Simulation summary

rev-vdW-DF2 predicts that the surface reaction NH3* + Cl* ⟶ NH2* + HCl* on the Ru(0001) slab (remark: not checked against measurements) has a ΔE_rxn (species adsorbed separately) of 1.83 eV.
rev-vdW-DF2//r2SCAN+rVV10 gives the reaction MoCl4* + H2 → MoHCl3* + HCl on methylated amorphous SiO2 (a model of SiOCH), with 2.8 Si-CH3 and 1.4 OH per nm², carrying the product of O-H* + MoCl5 → O-MoCl4* + HCl (1.45 nm² cell) (remark: not checked against measurements; one patch of a glass that a learned potential made; the reference surface relaxed to a lower form; the slab may have a lower form) an overall reaction energy, separated reactants to separated products of 0.87 eV.
r2SCAN+rVV10//rev-vdW-DF2 gives PF2O(ads) → PFO(ads) + F(ads) on the Mo(110) surface (remark: not checked against measurements) a ΔE_rxn (species adsorbed separately) of -0.71 eV.
rev-vdW-DF2 gives the reaction RhO(Cp)* → Rh(Cp)* + O* on Rh(111) (remark: this method puts whole depositions too far uphill) a ΔE_rxn (species adsorbed separately) of -0.27 eV.